DFT results

Calculations on hexagonal ordered TiW₀.₅Mo₀.₅Te₄ (P6̄m2) (ε_[11̄00] = -0.8%, uniaxial) with rev-vdW-DF2 yield a lattice constant a of 3.618 Å, a lattice constant c of 27.65 Å, a density of 7.361 g/cm³, a mean distance to the nearest neighbour of 2.757 Å, a shortest distance from Ti to its first shell of neighbours of 2.765 Å and a longest distance from Ti to its first shell of neighbours of 2.768 Å.